First-principles data

According to r2SCAN+rVV10 with HSE06 band edges, the TiS2(0001)/WSe2(0001) interface has a VBM of TiS2 relative to WSe2 of -0.0306 eV and a CBM of TiS2 relative to WSe2 of -0.832 eV.
At the r2SCAN+rVV10 level, TaN(10-10) [P-6m2] grown on LaRh(010) shows an interfacial work of separation of 2.13 J/m², a minimum atom–atom distance between film and substrate of 2.07 angstrom and a work function difference (TaN minus LaRh) of 2.60 eV.